Computed values

[PBEsol] cubic Cu (space group Fm-3m, no. 225), sulfur atoms randomly occupying copper lattice sites, 5.8 per 100 lattice sites: typical nearest-neighbour S–S separation = 3.37 angstrom, typical interatomic distance from sulfur to the closest copper atom = 2.39 angstrom, typical nearest-neighbour Cu–Cu separation = 2.50 angstrom
[HSE06] 4H-CSi (space group P6_3mc, no. 186), titanium at the silicon position adjacent to interstitial carbon, 4H polytype, charge +1, spin 1/2, on the quasi-cubic site of Si, about Cs symmetry, nucleus: C with 1 C at 1.29 Å, 2 Si at 1.89 Å and 1 Ti at 2.31 Å, with the most spin (remark: this charge is never the stable one): ¹³C Fermi contact term a = 31.7 MHz, ¹³C anisotropic hyperfine parameter b (A∥ = a + 2b) = 27.9 MHz, spin density integrated over the atom's Voronoi cell = 0.299 electrons, s-orbital spin population in the atom's PAW sphere = 0.009 electrons, p-projected spin magnetization within the atom's PAW sphere = 0.148 electrons
[DD-PBE0 on HSE06 geometries] InP, carbon at the phosphorus position adjacent to the phosphorus vacancy, charge +1, spin 1/2, about Cs symmetry, nucleus: In with 3 P at 2.52 Å, 4.43 Å from the atom with the most spin, mean of 2 alike (remark: this charge is never the stable one): spin density integrated over the atom's Voronoi cell = 0.151 electrons
[HSE06 on r2SCAN geometries] amorphous In-Ga-Zn oxide (In:Ga:Zn = 1:3:6), Ga atom (bonded to 4 O; 3.99 Å from the defect) at interstitial H (charge -1; as H on metal; nearest metals Zn at 1.7 Å, Ga at 1.9 Å, Ga at 2.8 Å, In at 2.8 Å and Zn at 2.9 Å) (remark: such values missed their lab check; a learned potential made the glass; usually not the lowest form at this charge): gallium-71 quadrupolar coupling C_Q = 9.8 MHz
[HSE06 on r2SCAN geometries] Ga2O3 in the amorphous state, O atom (bonded to 3 Ga; 3.19 Å from the defect) at an O vacancy (charge 0; the missing O was bonded to 3 Ga; nearest metals Ga at 2.1 Å, Ga at 2.1 Å, Ga at 2.3 Å, Ga at 3.0 Å and Ga at 3.2 Å) (remark: such values missed their lab check; a learned potential made the glass): ¹⁷O NMR quadrupolar coupling parameter C_Q = 5.69 MHz
[harmonic transition-state theory on r2SCAN+rVV10//rev-vdW-DF2] the reaction SiH2I2* → SiHI2* + H* on Si-terminated tetragonal MoSi2(112) precovered with 2.4 (CH3)3CN per nm², 1.65 nm² cell (remark: the same calculation in rev-vdW-DF2 missed its lab check on clean surfaces' barriers; the barrier may be too low, as DFT didn't follow the whole path): log10(kf/s⁻¹) at 200 °C = 7.6, log10(kf/s⁻¹) at 300 °C = 8.6, log10(kf/s⁻¹) at 400 °C = 9.3, log10 kb (s⁻¹ per site, unit coverages) at 300 °C = -2.0, log10 of the reactive sticking coefficient at 300 °C, neglecting site blocking by the layer = -4.8
[transition-state theory with Eckart tunneling on PW6B95-D3(BJ)//ωB97X-D3(BJ)] the gas-phase oxidative addition Pt(CH3)2(cod) + CH3CH2I → Pt(C2H5)(CH3)2(cod)I, cod: 1,5-cyclooctadiene (remark: the same calculation in ωB97M-V missed its lab check on rates; may be far slower at low pressure; backside and radical paths weren't searched): log10 rate constant (cm3 molecule-1 s-1, 100 °C, high-P limit) = -35.4, log10 rate constant (cm3 molecule-1 s-1, 200 °C, high-P limit) = -31.1, log10 rate constant (cm3 molecule-1 s-1, 300 °C, high-P limit) = -28.3, log10 rate constant (cm3 molecule-1 s-1, 400 °C, high-P limit) = -26.3
[ωB97M-V/SMD//B3LYP-D4] aqueous-phase scission of the tantalum–oxygen bond in TaO(OH)2-OTaO(OH)2 (a molecular model for Ta2O5) by H3PO4, 6 further explicit waters, etchant at 1 mol/L, a path on which the metal first binds the new group (remark: this method missed its lab check; the metal has fewer neighbors than in many solids, so may react far more easily than its film; the metal may hold too few waters; ωB97M-V's barriers on metals are below measured ones; forms with a further bridge, which can be much lower, were left out): overall free-energy barrier ΔG‡ (25 °C, largest climb from the reactants or any earlier minimum) = 66.7 kJ mol⁻¹, log10(k_Eyring/s⁻¹) per bond at 25 °C with 1 mol/L etchant = 1.1
[RPBE] single V atom adsorbed on Pt(111) (remark: the same calculation in r2SCAN+rVV10 missed its lab check on metal adatoms; functionals disagree on its spin): E_ads (vs. isolated atom, negative = bound) = -4.967 eV
[r²SCAN] titanium impurity at the CSL Σ9 (114)[1-10] symmetric tilt boundary in fcc rhodium, substituting for Rh 1.1 Å from the boundary plane, one solute atom per 1.23 nm² (remark: this method missed its lab check): E_seg vs. substitutional solute in bulk Rh (E_seg < 0: segregation favored) = -0.25 eV
[LAK on r2SCAN geometries] amorphous oxide of In and Zn in the atomic ratio 1:2, Zn atom (neighbours O at 2.02, 2.06, 2.08 and 2.31 Å; H at 1.65 Å; nearest metal Zn at 3.02 Å; 1.65 Å from the defect) at interstitial H (charge -1; as H on metal; nearest metals Zn at 1.7 Å, Zn at 1.8 Å, In at 2.9 Å, Zn at 3.0 Å and Zn at 3.2 Å) (remark: such values missed their lab check; a learned potential made the glass; usually not the lowest form at this charge): ⁶⁷Zn quadrupolar coupling constant C_Q = -10.8 MHz, η (EFG) = 0.79
[DD-PBE0] diffusion of the Al self-interstitial along the (10-14) twin boundary in corundum Al2O3, charge +3 (remark: the same calculation in r2SCAN missed its lab check; no finite-size charge correction; the two grains differ in potential): diffusion barrier along [-12-10] = 2.46 eV, diffusion barrier along [-2021] = 2.06 eV, migration barrier along the easiest direction, referenced to bulk = 0.62 eV
[rev-vdW-DF2] a-SiO2 with 4.1 surface OH sites per nm², band of the O-H stretch of hydrogen-bonded OH bonded to Si (the highest in wavenumber of 3 such; one mode per cell) at the reacting site after the step O-H* + SiMe3(OMe) → O-SiMe2(OMe)* + CH4, 1.5 nm² cell (remark: such values missed their lab check in r2SCAN+rVV10; one small patch, and a learned potential made the glass; the product may have lower forms): harmonic vibrational wavenumber ν̃ = 3318 cm⁻¹
[r2SCAN on HSE06 geometries] bixbyite In2O3 (space group Ia-3, no. 206), cobalt at the indium position, charge -1, spin 3/2, on the In site with 6 O at a mean 2.19 Å, about C2 symmetry, nucleus: Co with 6 O at 2.09 to 2.24 Å, part of the defect and with the most spin: spin density integrated over the atom's Voronoi cell = 2.708 electrons
[optB88-vdW//rev-vdW-DF2] the reaction TaI5* → TaI4* + I* on Si-terminated TaSi2(10-12) precovered with 11.8 Si per nm², 1.53 nm² cell (remark: the same calculation in rev-vdW-DF2 missed its lab check on clean surfaces' barriers; an adsorbed state may be short-lived; the saddle has no imaginary mode on a rigid slab): activation barrier relative to the adsorbed reactant = 0.03 eV
[PBEsol on HSE06 geometries] β-N4Si3, germanium at the silicon position adjacent to hafnium at the silicon position, charge -1, spin 1/2, about C1 symmetry, nucleus: Si with 4 N at 1.68 to 1.78 Å, 2.89 Å from the atom with the most spin, the lower in isotropic coupling's size of 2 such (remark: this charge is never the stable one; the isotropic part lacks core polarization): isotropic hyperfine constant a(²⁹Si) = -4.76 MHz, anisotropic HF interaction constant b for ²⁹Si (defined by A∥ = a + 2b) = -6.87 MHz
[LC-ωPBE-D3(BJ)/SMD//B3LYP-D4] Si-Si oxidation in SiHF2-SiH3 (Si cluster model) by aqueous H2O2 + HCl, 3 further explicit waters, etchant at 1 mol/L, its parts already together, multistep oxidation (remark: this method missed its lab check): complexation free energy at 25 °C (reactant complex minus separated reactants) = 22.0 kJ mol⁻¹, ΔG of the adduct intermediate with respect to the separate reactants at 25 °C = 47.9 kJ mol⁻¹, Gibbs energy of the second transition state relative to the separated reactants (2 Si-O bonds form, Si-Si breaks, O-O breaks and H transfer, 25 °C) = 93.0 kJ/mol, Gibbs free energy of the product complex relative to the separated reactants at 25 °C = -527.4 kJ mol⁻¹
[RPBE on r2SCAN geometries] ZrN (space group Fm-3m), Pd on Zr's site at the coherent twin boundary through the cations on (111) (remark: not checked against measurements; the reference site may not be converged; a lower structure may be missing): E_seg at the site nearest the fault plane, negative for binding = 0.085 eV, segregation energy to the near-fault site favored by r2SCAN, though not by this method, with negative values indicating binding = 0.149 eV
[r2SCAN + T-matrix and Boltzmann transport] InN, silicon at the indium position, charge +1, no free-carrier scattering, 1e20 defects/cm³, averaged over directions (remark: this method missed its lab check on dopants that give free carriers; the defect's scattering is probably a little low): phonon thermal conductivity at 300 K with defect-induced force-constant changes but no mass difference = 70.7 W m-1 K-1
[r²SCAN] monoclinic HfO2 (space group P21/c), Br on O's site, charge -1, on the O site with 3 Hf at 2.04 to 2.14 Å: net atomic charge from Bader analysis for one O atom 4.4 Å from the center of the defect = -1.33 e, net atomic charge from Bader analysis for one Hf atom 4.5 Å from the center of the defect = 2.63 e, Bader charge of one Hf atom 5.2 Å from the defect center (lower value of the 2 types at that distance) = 2.44 e, partial charge q from Bader analysis of one Hf atom 5.2 Å away from the defect center, the higher in signed value of 2 types there = 2.55 e
[HISS] O vacancy with added S near the amorphous Al2O3/amorphous In3GaZn2O8 interface, 0.4 Å into the amorphous In3GaZn2O8 from interface 1 (remark: one site in one model; the glass itself may hold the carrier; the passivant doesn't stay bonded at the defect; includes a wider rearrangement of the stack; an unsure charge correction; its depth differs with its charge; the same calculation in HSE06 missed its lab check): defect level (+6/+4) above EV of a-In3GaZn2O8 = 2.35 eV, defect level (+6/0) above EV of a-In3GaZn2O8 = 2.50 eV
[optB88-vdW//rev-vdW-DF2] reaction Zr(C2H5)CpCl2* → Zr(C2H4)CpCl2* + H* on Al-terminated D023-ZrAl3(110) (remark: the same calculation in rev-vdW-DF2 missed its lab check; a bond is so stretched that an adsorbate may be little more than its pieces; the barrier may be too low, as DFT didn't follow the whole path; the barrier may be far too high, as the path may not begin at the reactant's lowest pose): activation barrier relative to the adsorbed reactant = 0.92 eV
[spin-polarized r2SCAN+rVV10 on geometries relaxed without spin] ferroelectric o-phase (Pca21) Hf0.5Zr0.5O2 (001) layer between two grounded Hf (0001) contacts, 8 cation planes thick, ordered alloy, hcp Hf strained to fit the film, abrupt single-domain model, polarization counted from cubic fluorite, polarized from bottom to top, with one O moved from the film's outermost layer into the electrode at the top interface, one per 79 Å², neutral cell (remark: the same calculation in r2SCAN+rVV10 missed its lab check; the electrode is strained by up to 5.1%): total-energy change for uptake of that oxygen atom by the electrode = -0.48 eV
[RPBE on r2SCAN+rVV10 geometries] MFM capacitor of tetragonal (P4mm) KNbO3 (001) with its Ru-terminated RuAl(001) top and bottom electrodes shorted, 16 cation planes thick, ending in NbO2 below and KO above, CsCl-type RuAl strained to fit the film, abrupt single-domain model, polarized away from the top interface (remark: the same calculation in HSE06 missed its lab check; the electrode is strained by up to 5.8%; sensitive to the k-mesh; carriers spilled into the film in r2SCAN+rVV10, so barriers and fields reflect a pinned band edge, not the interface): n-type Schottky barrier with polarisation pointing away from the interface = 0.08 eV, Schottky barrier for electrons ΦBn (P toward the contact) = -0.39 eV, p-type Schottky barrier with polarisation pointing away from the interface = 1.56 eV, hole injection barrier at the electrode to which the polarization points = 2.03 eV
[ωB97M-V/SMD//B3LYP-D4] Si(OH)3-N(CH3)SiH3 in water, before any attack on the bond shown by the dash: Wiberg index of the scissile Si–N bond to the leaving group = 0.76, central Si atomic charge (IAO) = 1.90 e, partial charge on the leaving nitrogen from intrinsic atomic orbital analysis = -1.04 e, energy of the highest occupied molecular orbital = -9.445 eV, energy of the lowest unoccupied molecular orbital (which may be diffuse) = 0.720 eV
[LC-ωPBE-D3(BJ)/SMD//B3LYP-D4] aqueous cleavage of the Si-Ge bond of Si(OH)2-Ge on an edge of a ten-atom cage cut from silicon and capped with H, as on a (100) face, with Si elsewhere (a cluster model of SiGe) by F⁻, 3 further explicit waters, etchant at 1 mol/L, associative path (remark: this method missed its lab check; ωB97M-V's barriers for Ge and SiGe are far above those from measured etch rates): overall free-energy barrier ΔG‡ (25 °C, largest climb from the reactants or any earlier minimum) = 48.7 kJ mol⁻¹, log10(k_Eyring/s⁻¹) per bond at 25 °C with 1 mol/L etchant = 4.3
[r²SCAN] wurtzite BeO, interstitial hydrogen adjacent to interstitial hydrogen, charge 0, C3v symmetry, atom: the other of the defect's two H, with 1 H as neighbours: largest wavenumber from the one-atom partial Hessian (rest of the lattice frozen) = 3565 cm⁻¹, Einstein wavenumber along the intermediate principal axis (all other atoms fixed) = 998 cm⁻¹, lowest principal Einstein frequency of the atom with the rest of the lattice held fixed = 995 cm⁻¹
[LAK on r2SCAN geometries] amorphous In-Ga-Zn oxide (In:Ga:Zn = 2:1:3), O atom (bonded to 2 In, 1 Ga and 1 Zn; 3.83 Å from the defect) at interstitial H (charge -1; as H on metal; nearest metals Zn at 1.6 Å, In at 1.9 Å, Zn at 2.4 Å, Zn at 2.5 Å and Ga at 2.9 Å) (remark: such values missed their lab check; a learned potential made the glass; usually not the lowest form at this charge): ¹⁷O NMR quadrupolar coupling parameter C_Q = 3.33 MHz
[r2SCAN with semicore states] amorphous oxide of Ga and Zn in the atomic ratio 1:2, Ga atom (bonded to 4 O at 1.80 to 1.88 Å) (the 2nd highest in coupling of 3 such), defect-free, quenched sample 4 (remark: such values missed their lab check; a learned potential made the glass): gallium-71 quadrupolar coupling C_Q = 15.9 MHz
[harmonic transition-state theory on optB88-vdW//rev-vdW-DF2] reaction step RuF5* + Al(CH3CH(CH2)CH3)3* → RuF4* + Al(CH3CH(CH2)CH3)3F* on RuAl(110) with both Al and Ru in the terminating layer (remark: the same calculation in rev-vdW-DF2 missed its lab check on barriers; close to its periodic image, so may depend on the cell's size; further bonds break past the saddle): log10 of the forward rate constant in site⁻¹ s⁻¹ at 200 °C and unit coverages = 8.0, log10 of the forward rate constant in site⁻¹ s⁻¹ at 300 °C and unit coverages = 8.7, log10 of the forward rate constant in site⁻¹ s⁻¹ at 400 °C and unit coverages = 9.1, log10 kb (s⁻¹ per site, unit coverages) at 300 °C = -0.1
[PBEsol on HSE06 geometries] hexagonal La2O3 (space group P-3m1), Zr on La's site next to a vacancy of O, charge -2, spin 3/2, on the O site with 4 La at a mean 2.39 Å, about C3v symmetry, nucleus: La with 7 O at 2.39 to 2.79 Å, 3.87 Å from the atom with the most spin, mean of 3 alike: spin density integrated over the atom's Voronoi cell = 0.037 electrons
[RPBE//rev-vdW-DF2] HCO on the (0001) surface of ruthenium precovered with 5.9 C2H5 species per nm², 1.02 nm² cell (remark: the same calculation in rev-vdW-DF2 missed its lab check on clean surfaces; the layer rearranges into a higher form than its reference, and a lower one may exist; an adsorbed state may be short-lived): E_form (ref. CH4(g), H2O(g), H2(g)) = 2.69 eV, weakening of adsorption relative to the clean surface (positive if weaker) = 0.81 eV